Computed values

According to r²SCAN, Fe4CoGe2 [R-3m] has a net magnetic moment μ of 1.59 μB per atom.
According to r2SCAN+rVV10, the (133) facet of orthorhombic Ac4La2O6Te3 [Fmmm] has an ionization energy of 3.62 eV.
At the r2SCAN+U with independent particles and HSE06's gap, at long wavelengths level, beta-manganese(IV) oxide (gap: HSE06, wavelength: 589, thickness: 500) shows an index of refraction n(λ → ∞) at the independent-particle level of 2.82 and a static birefringence Δn (IPA) of 0.128. Experiment gives it a refractive index of 2.4 (pyrolusite, at 589 nm).
According to r2SCAN+rVV10, the (10-13) facet of hexagonal GaSi4As [P63mc] (remark: may be polar) has an E_surf of 1.51 J/m².
According to r²SCAN, the (11-21) surface of Li2MgGa4 [P63/mmc] has a workfunction of 3.69 eV.
At the Boltzmann equation in r2SCAN+rVV10 level, tetragonal CsAsTe [P-421c] (temperature: 600) shows an average frequency-normalised phonon linewidth at 600 K (Boltzmann transport, r2SCAN) of 19.11 %.
According to r²SCAN, hexagonal tantalum(IV) carbide [P63/mmc] has a formation energy of -0.66 eV per atom. When TaC (Fm-3m) is measured, the formation enthalpy is -35 kcal/mol (298 K).
According to HSE06, rhombohedral platinum tin selenide PtSnSe [R3] has a calculated smallest direct gap of 1.19 eV.
At the HSE06 level, rhombohedral bismuth sesquioxide [R-3c] shows a formation energy of -1.05 eV per atom. As measured, Bi2O3 (P21/c) has a formation enthalpy of -573.9 kJ/mol.
According to r2SCAN+rVV10, from the Fermi surface, orthorhombic Sn2SbAs3 [Imm2] has a direction-averaged plasma frequency of 6.99 eV.
At the r²SCAN level, monoclinic intermetallic NbAl5 [C2/m] shows a net magnetic moment μ of 0.00 μB per atom.
At the r²SCAN level, tetragonal copper magnesium niobium telluride Cu4MgNb2Te8 [I-42m] shows a mean atomic volume of 29.9 Å^3/atom.
According to r2SCAN+rVV10, cubic intermetallic LiHfRhSn [F-43m] has a formation energy of -0.78 eV per atom.
At the r²SCAN level, rhombohedral tin silicide SnSi4 [R-3m] shows a bulk modulus K of 80 GPa.
At the r2SCAN+D4 level, trigonal intermetallic HfTa2 [P-3m1] shows a formation energy of 0.09 eV per atom.
At the HSE06 level, rhombohedral CaSnC2O6 [R-3] shows a formation energy of -1.80 eV per atom.